Computed values

PBE+D3 run on In2GaP3 (Imm2), +0.75% uniaxial strain along [100] finished: average electron effective mass = 0.06 m0
LDA run on monoclinic SnSiO4 (Pc), (001) biaxial strain, ε∥ = +2%, ε⊥ = 0 finished: average electron effective mass = 0.59 m0
RPBE run on monoclinic MgCdZn4O6 (Cm) finished: average electron effective mass = 0.18 m0
PBEsol+D3(BJ) run on rhombohedral Mg2Zn3O5 (R3m) finished: average electron effective mass = 0.21 m0